initially bare amorphous HfO2, after replacing 2.5 O per nm² by 2 Cl each, reaction O(surface) + Cl2(g) → 2 Cl(surface) + 1/2 O2(g), 1.20 nm² cell by rev-vdW-DF2//r2SCAN+rVV10 (remark: not checked against measurements; a rebuilt layer, which a real surface needn't reach; one patch of a glass that a learned potential made) -> coverage-averaged reaction energy, 0 → this coverage -1.11 eV
cation-anion co-doped m-Hf₀.₅Zr₀.₅O₂ (P21/c), Gd on 6.25% of cation sites, F on 3.12% of anion sites, stress-free, one quasi-random Hf15Zr15Gd2O62F2 cell by GGA-PBEsol -> mean static dielectric constant at fixed strain 19.2, lowest principal clamped static permittivity ε^S 16.0, median principal value of the static relative permittivity tensor, constant strain 19.8, highest principal static k value at fixed strain 21.6
reaction CH₃C(O)CHC(CH₂)O* + O* → CH₂C(O)CHC(CH₂)O* + OH* on the Ru(101̄5) surface by rev-vdW-DF2 (remark: not checked against measurements) -> ΔrE for separately adsorbed species -0.30 eV
an isolated pair of neutral O and Ne atoms, lowest electronic state found, spin-unrestricted by scalar-relativistic Hartree-Fock (remark: unlike r2SCAN's) -> 2M_S at R = 0.4 Å 4, 2M_S at R = 0.5 Å 4, 2M_S at R = 0.6 Å 2
pyrrole adsorbed on α-cristobalite SiO2(101) with 2.4 OSiMe3 and 2.4 OH per nm², coverage 0.61 per nm², intact by HSE06-D3//r2SCAN+rVV10 (remark: not checked against measurements; one of several forms of this termination) -> adsorption energy (negative if bound) -0.66 eV
a-InGaZnO₄ obtained at a quenching rate of 3 K ps⁻¹, O atom (bonded to 2 Ga and 2 Zn; 3.24 Å from the defect) at interstitial H (charge -1; as a hydroxyl; nearest metals Ga at 2.6 Å, Ga at 2.6 Å, Zn at 3.1 Å, Zn at 3.1 Å and Zn at 3.2 Å) by r²SCAN (remark: not checked against measurements; a learned potential made the glass; metals trap two of the electrons, and in HSE06 such forms are almost never as stable as charge +1; includes a lasting rearrangement of the glass; without the cell's charged background, about 0.2 eV higher per unit of positive charge; with the core hole its sign may differ) -> O 1s binding energy shift without final-state effects, relative to the O average in the defect-free film 0.59 eV, initial-state O 1s core-level binding energy shift relative to the same atom in the defect-free structure -0.23 eV
hydroxylated monoclinic ZrO2(-111), with 4.5 bridging OH per nm², reaction OH* + CF3COOH → O2CCF3* + H2O (surface group's replacement), 1.33 nm² cell by RPBE//r2SCAN+rVV10 (remark: not checked against measurements; a more strongly bound state lies off this path) -> energy of adsorption before reaction, with negative values for bound states -0.38 eV
Si(100)-(2×1), with one H on each dimer atom, tetrakis(dimethylamido)hafnium adsorbed on a full inhibitor layer of butylphosphonic acid (bound by BuPO3H2 + H* → PC4H10O3* + H2; 5.1 per nm²), less one molecule per cell,, 1.18 nm² cell by HSE06-D3(BJ)//r2SCAN+rVV10 (remark: not checked against measurements) -> molecular ΔE_ads (negative for binding) -0.70 eV
cyclo[CH(SiH₃)CHCHCHCH](ads) → Cp(ads) + SiH₃(ads) on the mixed Ru/Si-terminated (110) surface of CsCl-structured RuSi by r2SCAN+rVV10//rev-vdW-DF2 (remark: the same calculation in rev-vdW-DF2 missed its lab check; it probably has a faster way to split) -> energy barrier for the surface reaction from the adsorbed initial state 1.04 eV, Ea,app (from the gas-phase reactant) -1.65 eV
Ruddlesden-Popper Sr2TiO4, (001) film at -1% biaxial strain, space group I4/mmm by G0W0@PBEsol on r2SCAN+rVV10 geometries (remark: not checked against measurements) -> calculated electronic band gap 4.3 eV
gas-phase abstraction Si(CH3)3(N(CH3)2) + CH3 → Si(CH3)3(N(CH2)(CH3)) + CH4 by ωB97M-V//ωB97X-D3(BJ) -> Eckart tunneling coefficient of the highest-lying transition state at 100 °C 4.5, Eckart tunneling coefficient of the highest-lying transition state at 200 °C 2.5, Eckart tunneling coefficient of the highest-lying transition state at 300 °C 1.8, Eckart tunneling coefficient of the highest-lying transition state at 400 °C 1.6
dissociative electron ionisation of an isolated HfCl₂(NH₃) molecule into HfCl₂⁺, neutral NH₃ and 2 outgoing electrons by B2GP-PLYP-D3(BJ)//ωB97X-D3(BJ) (remark: not checked against measurements) -> Eth (thermochemical, 0 K) 8.29 eV
β-Si3N4(0001) with 6.0 NH2 and 6.0 NH per nm², etch step (*N)2GeF2 + HF(g) + H2O(g) → (*N)GeF3···*NH + H2O(g) (HF adding across the Ge-N back bond, with H2O as the proton's relay; once the site has reacted with 1 HF; Ge in place of the reacting Si atom; the site also has a dative bond to *NH2), 1.50 nm² cell by r2SCAN+rVV10 (remark: charges from the smooth valence density) -> Bader charge of the reacting Ge atom at the transition state 2.39 e, Bader charge of the reacting N atom at the transition state -1.98 e, Bader charge of the reacting F atom at the transition state -0.81 e, Bader charge of the reacting O atom at the transition state -1.28 e
reaction CCHCHCHCHCC* + O* → CCHCHCCHCC* + OH* on the Mo(110) surface by RPBE//rev-vdW-DF2 (remark: not checked against measurements) -> ΔrE for separately adsorbed species 0.85 eV
monoclinic arsenic selenide (P2₁/c), Na replacing As, on the 4e site with 3 Se neighbours at a mean 2.42 Å by r2SCAN+rVV10 with HSE06 band edges -> most positive stable charge state 2 e, lowest stable defect charge state -2 e
SrRh₂P₂ (I4/mmm), r2SCAN structure by HSE -> G/A (ballistic) across (001) 0.469 ×10¹⁵ S/m², G/A (ballistic) across (100) 0.498 ×10¹⁵ S/m², G/A (ballistic) across (110) 0.506 ×10¹⁵ S/m², G/A (ballistic) across (101) 0.505 ×10¹⁵ S/m², G/A (ballistic) across (111) 0.511 ×10¹⁵ S/m²